## Be2Pb3S3Se2 (space group R-3m)
r2SCAN+SOC results
mean density of states in a window of roughly ±0.2 eV centred on E_F: 0.108 states/eV per atom

## BaRuAs (space group P4/nmm)
WC results
mean density of states in a window of roughly ±0.2 eV centred on E_F: 0.667 states/eV per atom

## Pb3GeSn2 (space group P3m1)
GAM results
mean density of states in a window of roughly ±0.2 eV centred on E_F: 0.279 states/eV per atom

## Ba2Cu3O5 (space group Cmmm)
HISS results
mean density of states in a window of roughly ±0.2 eV centred on E_F: 0.256 states/eV per atom

## GeTi2SiSb2 (space group P-4m2)
HSE06 results
mean density of states in a window of roughly ±0.2 eV centred on E_F: 0.363 states/eV per atom

## Ir2In2B (space group Immm)
rVV10 results
mean density of states in a window of roughly ±0.2 eV centred on E_F: 0.318 states/eV per atom

## ZrPd2In (space group Fm-3m)
TM results
mean density of states in a window of roughly ±0.2 eV centred on E_F: 0.678 states/eV per atom
average electron speed at the Fermi level: 3.837 10⁵ m/s

## BaZn2Al (space group R-3m)
AM05 results
mean density of states in a window of roughly ±0.2 eV centred on E_F: 0.636 states/eV per atom
average electron speed at the Fermi level: 5.063 10⁵ m/s

## Cu2CrO2 (space group P-3m1)
r2SCAN+rVV10 results
remark: not the ground state
mean density of states in a window of roughly ±0.2 eV centred on E_F: 0.304 states/eV per atom
spin polarization near the Fermi level: 71.36 %
largest on-site spin moment: 2.445 μ_B

## ZrTiCSe (space group R3m)
LDA (VWN) results
mean density of states in a window of roughly ±0.2 eV centred on E_F: 0.177 states/eV per atom
average electron speed at the Fermi level: 3.300 10⁵ m/s

## NbPdGe (space group P-6m2), on the lattice of HfPdGe
WC results
mean density of states in a window of roughly ±0.2 eV centred on E_F: 0.742 states/eV per atom
average electron speed at the Fermi level: 2.864 10⁵ m/s

## Rh2CuAl3 (space group Cmmm)
PBEsol results
mean density of states in a window of roughly ±0.2 eV centred on E_F: 0.415 states/eV per atom

## Y2Ag2Ga (space group Cmmm), on the lattice of Y2Cu2Ga
TM results
mean density of states in a window of roughly ±0.2 eV centred on E_F: 0.627 states/eV per atom

## HfRu2Ga (space group P4/mmm)
optB88-vdW results
mean density of states in a window of roughly ±0.2 eV centred on E_F: 0.562 states/eV per atom
average electron speed at the Fermi level: 4.411 10⁵ m/s

## Nb3Mo5 (space group Im-3m)
mBEEF results
mean density of states in a window of roughly ±0.2 eV centred on E_F: 0.476 states/eV per atom

## YZrPb (space group P4/nmm)
r2SCAN results
mean density of states in a window of roughly ±0.2 eV centred on E_F: 0.620 states/eV per atom

## Sn3PbSi2 (space group Imm2), +3.6% biaxial strain in the (100) plane, other dimensions held
TPSS results
mean density of states in a window of roughly ±0.2 eV centred on E_F: 0.152 states/eV per atom

## ZrTaAlC (space group P6_3mc)
LDA results
mean density of states in a window of roughly ±0.2 eV centred on E_F: 0.329 states/eV per atom

## NbTa3 (space group P42/mmc), on the lattice of NbW3
PBEsol results
mean density of states in a window of roughly ±0.2 eV centred on E_F: 1.147 states/eV per atom

## IrLiIn2 (space group Fm-3m)
TPSS results
mean density of states in a window of roughly ±0.2 eV centred on E_F: 0.366 states/eV per atom
average electron speed at the Fermi level: 8.979 10⁵ m/s

## TiWPtAl3 (space group Amm2)
r2SCAN results
mean density of states in a window of roughly ±0.2 eV centred on E_F: 0.331 states/eV per atom

## TiMoCSi (space group Pmm2)
HSE06 results
mean density of states in a window of roughly ±0.2 eV centred on E_F: 0.345 states/eV per atom

## Nb2Si (space group P-62m)
AM05 results
mean density of states in a window of roughly ±0.2 eV centred on E_F: 0.935 states/eV per atom

## TaMn4Ru (space group F-43m), +1% biaxial strain in the (111) plane
r2SCAN results
mean density of states in a window of roughly ±0.2 eV centred on E_F: 0.889 states/eV per atom
E_strained − E_unstrained: 3.862 meV per atom
average in-plane normal stress (+ tensile, − compressive): 5.024 GPa